GGA-PBEsol gives WVC₂ [Pmm2, #25] a formation energy of -0.16 eV per atom.
AM05 gives MgZnSe2 [Imma] a formation energy of -0.78 eV per atom.
r²SCAN predicts that GaIn3N4 [P-43m] has a formation energy of -0.19 eV per atom.
GGA-PBEsol gives LiAsSe₂ [C2/m, #12] (started as C2/m) a formation energy of -0.55 eV per atom.
GGA-PBEsol predicts that In₃PAs₂ [P3m1, #156] has a formation energy of -0.19 eV per atom.
GGA-PBE predicts that ZrTiSrSnO₆ [F4̄3m, #216] (remark: doubtful: it includes the strain energy of another functional's geometry) has a formation energy of -2.71 eV per atom.
MACE-MPA-0 (machine-learned potential) predicts that NbTaS₃Se [P3m1, #156] (remark: doubtful: it includes the strain energy of another functional's geometry) has a formation energy of -0.97 eV per atom.
GGA-PBEsol gives ZrTiO4 [P21] a formation energy of -3.31 eV per atom. Measurements on ZrTiO4 (Pbcn) find a formation enthalpy of -2024.1 kJ/mol (298 K).
PET-OMAD-S (machine-learned potential) predicts that Al₂YN₃ [P3̄m1, #164] has a formation energy of -1.33 eV per atom.
LDA gives In₈P₂As₃Sb₃ [P3m1, #156] a formation energy of -0.13 eV per atom.
RPBE gives a sheet of ZrSnS4 (remark: doubtful: it includes the strain energy of another functional's geometry) a formation energy of -0.85 eV per atom.
GGA-PBEsol gives a sheet of ZrRe2O8 (remark: doubtful) a formation energy of -1.90 eV per atom.
PET-OMat-S (machine-learned potential) predicts that Si₈C₇Ge [Pm, #6] has a formation energy of -0.05 eV per atom.
rVV10 gives BN [P6₃/mmc, #194] a formation energy of -1.32 eV per atom. When it is measured, the formation enthalpy is -252.5 kJ/mol (hexagonal, 298 K).
LDA gives AlInY₂N₄ [P2/m, #10] a formation energy of -1.35 eV per atom.
PET-OMat-S (machine-learned potential) gives LiCs₂SbI₆ [P4/mmm, #123] a formation energy of -1.10 eV per atom.
GGA-PBEsol gives ZrHfPb₂O₆ [P4/mmm, #123] a formation energy of -2.51 eV per atom.
GGA-PBEsol predicts that IrMoGe [P4/nmm, #129] has a formation energy of -0.07 eV per atom.
GGA-PBEsol gives SnPdCu [I4/mmm, #139] a formation energy of -0.30 eV per atom.
SevenNet-l3i5 (machine-learned potential) gives OsNa₂O₄ [P6̄2m, #189] a formation energy of -1.35 eV per atom.
optB88-vdW gives Ni2AgSn [Fm-3m] a formation energy of 0.03 eV per atom.
r²SCAN gives Ga₆ScAlN₈ [C2/m, #12] a formation energy of -0.56 eV per atom.
LAK gives TaHfC2 [P-6m2] a formation energy of -0.70 eV per atom.
PET-OMat-S (machine-learned potential) predicts that MnMgSe₂ [Cm, #8] has a formation energy of -0.83 eV per atom.